Simulation summary

V-Pd compound VPd5 (space group Cmmm, #65), -1.6% biaxial strain in the (100) plane
functional: PBEsol
DOS within ~0.2 eV of E_F: 1.003 states/eV per atom
spin polarization near the Fermi level: 21.61 %
maximum site-projected spin moment: 0.448 Bohr magnetons
strain-induced change in total energy: 5.535 meV atom⁻¹
mean in-plane stress σ_∥ (positive = tensile): -4.056 GPa

magnesium lead tin selenide MgPb2Sn2Se5 (space group R3m, #160), on the lattice of MgPb2Sn2S5
functional: r2SCAN
DOS within ~0.2 eV of E_F: 0.032 states/eV per atom